With DFT-r2SCAN, we obtain for orthorhombic U₂Ge₃Si₃ (001) (Pmmm) a surface energy per unit area of 1.4 J/m2.